InGeSbTe₄ (space group I4̄m2, #119) | DFT (PBE) | V/N: 32.4 A^3/atom